DFT results

Within DFT-LDA, BaCa₃O₁₂Zr₄ [#111] is found to have a me* of 0.93 m_e.
Within RPBE, a sheet of Mo4SeS5Te2 (remark: doubtful) is found to have a conduction band minimum below the vacuum level of 3.9 eV.
A neutral S vacancy in hawleyite (CdS) (32-atom cell, S-rich) was studied in GGA-PBEsol, where its defect formation energy equals 2.8 eV.
A neutral Ni-on-Al antisite (next to 10 Al and 2 Ni) in NiAl5 [P2/m] (36-atom cell) was studied in r²SCAN, where its mean outward displacement of first-shell atoms from the defect site equals -0.056 Å and its largest displacement of a host atom equals 0.421 Å.
Within GGA-PBEsol, the (010) face of AgCa₂Ge [#38] (3.9 Å film) is found to have a D(E) averaged from about 0.2 eV below to about 0.2 eV above EF of 0.633 states/eV per atom.
A neutral Al-on-Sb antisite (next to 3 Al and 1 Ga) in Al₅GaP₄Sb₂ [#1] (24-atom cell) was studied in r²SCAN, where its calculated gap between the highest occupied and lowest unoccupied levels equals 0.000 eV.
F on the N site (site 5 of 6) in CrMo₇N₈ [#8] (1 in 16) was studied in GGA-PBE, where its energy of substitution equals -0.1 eV.
A neutral O vacancy in rutile-type O₂Zr [#136] (24-atom cell) was studied in HSE06@PBE, where its calculated largest gap near EF equals 3.553 eV and its calculated gap between the highest occupied and lowest unoccupied levels equals 1.575 eV. Experimentally, undoped O2Zr (phase not stated) has a band gap of 5.8 eV.
The (100) face of NbTa₅ [#10] (11.3 Å film) was studied in r2SCAN+D3(BJ)-ATM, where its work function equals 4.0 eV.
Within GGA-PBEsol, Sc2BiO4Br [P4/mmm] is found to have a formation energy of -2.5 eV/atom.
Within DFT-LDA, a sheet of CrPSe4 [C2/m] (2 layers) is found to have a work function of 5.4 eV.
The (112̄0) face of SSeZn₂ [#160] (5.8 Å film) was studied in HSE06@PBE, where its ionization potential (IP) equals 6.5 eV.
The (0001) face of CHf [#194] (4.6 Å film) was studied in GGA-PBEsol, where its calculated energy gap equals 0.9 eV.
Within PBE+D3(BJ), Sb on the Se site in SSeTi [#187] (1 in 8) (remark: doubtful) is found to have a D(E) averaged from about 0.4 eV below to about 0.4 eV above EF of 0.556 states/eV per atom.
A neutral Te vacancy (site 3 of 3) in Hg₄SeTe₃ [#160] (32-atom cell, from the pure elements) was studied in DFT-LDA, where its defect formation energy equals 2.8 eV.
Within GGA-PBEsol, Se on the S site in pyrite-type NiS₂ (12.5% Se) is found to have an a-axis lattice constant of 5.566 Å, an average distance from the impurity site to the 4 nearest atoms of 2.351 Å and an atomic volume change ΔΩ/Ω0 of 2.472 %.
Within GGA-PBE, the (0001) surface of corundum-type In2O3 [R-3c] (4.8 Å film) (remark: doubtful: it includes the strain energy of another functional's geometry) is found to have a γ_surf of 1.3 J m-2.
The (112̄0) face of GaLiS₂ [#160] (5.4 Å film) was studied in HSE06@PBE, where its conduction band minimum below the vacuum level equals 3.5 eV.
Within PBE+D3(BJ), ClHf₂PS₂ [#6] is found to have an average interlayer spacing of 5.742 Å.
Within GGA-PBE, the (112̄0) face of CdSe₂Zn [#160] (12.6 Å film) is found to have a conduction band minimum below the vacuum level of 4.4 eV.
Within WC, the (0001) surface of rhombohedral Bi [R-3m] (3.9 Å film) is found to have a conduction band minimum below the vacuum level of 3.9 eV.
Within GGA-PBEsol, the (100) surface of TaW [Cmmm] (11.2 Å film) is found to have a γ_surf of 3.8 J m-2.
GeSn [#187] was studied in DFT-LDA, where its formation energy equals 0.1 eV/atom.
Within GGA-PBE, Au on the Pd site in GeIrPd [#129] (1 in 8) is found to have an energy of substitution of 0.4 eV.